Simulation summary

Within PBE, a lithium dopant on a magnesium site in ordered Mg₀.₅Zn₀.₅GeO₃ (space group R3) (1 in 4) is found to have a cell length a of 5.020 Å, a c of 14.01 Å, a doped-site bond distance d_avg, averaged over the 6 nearest neighbours of 2.178 Å and a relative change in volume per atom of -0.256 %.
Within LDA, luzonite-type InGa3P4 (space group P-43m) is found to have a calculated energy gap of 0.80 eV.
A neutral oxygen vacancy defect (5-fold site) in SrRuO₃ (monostrontium ruthenate) (space group Cmcm) (30-atom cell) was studied in r2SCAN, where its average DOS within approximately ±0.4 eV of the Fermi level equals 0.576 states/eV per atom.
Within PBE, a germanium dopant on a tin site in HfSnSi₂O₈ (space group I4̄m2) (1 in 4) is found to have a calculated widest gap in the density of states around E_F of 2.146 eV and a calculated electronic gap between occupied and empty levels of 2.146 eV.
Within HSE06@PBE, brucite-type CdH₂O₂ is found to have a calculated minimum direct band gap of 3.737 eV.
The (110) facet of CoCuAl (space group F4̄3m) (9.7 Å film) was studied in PBEsol, where its average distance from each atom to its closest neighbor equals 2.341 Å, its film thickness t from the outermost nuclear positions equals 8.569 Å and its minimum nearest-neighbour distance equals 2.278 Å.
The (100) facet of NaAlGe (space group P4/nmm) (6.3 Å film) was studied in PBE, where its vacuum work function equals 3.67 eV.
Within revPBE, the (001) surface of rock-salt GeC (space group Fm-3m) (8.7 Å film) (remark: doubtful: it includes the strain energy of another functional's geometry) is found to have a surface energy γ of 0.42 J m⁻².
Within PBEsol+D3, SiGe2N4 (space group P21/m) (remark: doubtful: it includes the strain energy of another functional's geometry) is found to have an energy of mixing ΔE_mix (reference states: Si₃N₄ and Ge₃N₄, both in space group P63/m) of 9.887 meV per atom.
Within PET-OMAD-S (machine-learned potential), the (112̄0) facet of HfNb₂ (space group P3̄m1) (7.1 Å film) is found to have a surface energy γ of 1.84 J m⁻².
The (100) facet of ordered GaP₀.₅As₀.₅ (space group Pmn2₁) (7.9 Å film) was studied in MS2, where its IP equals 5.57 eV.
Within r2SCAN+D3(BJ), a freestanding sheet of 2H-plumbous iodide (1 layer) is found to have a hole conductivity effective mass (directional harmonic mean) of 1.205 m_e.